DFT results

Calculations on a Si atom (bonded to 2 O at 1.59 to 1.67 Å, 1 C at 2.02 Å and 1 Si at 2.63 Å; 1.4 Å from the defect's centre; 1.5 Å into the amorphous SiO2 from the interface at the C face (000-1) of 4H-SiC) at an O vacancy (charge 0; 2.5 Å into the amorphous SiO2 from the interface at the C face (000-1) of 4H-SiC) in a stack of SiO2 on the basal planes of 4H-SiC with HSE06 (remark: one small model of the interface) yield a ground-state Si partial charge from intrinsic atomic orbitals of 1.17 e.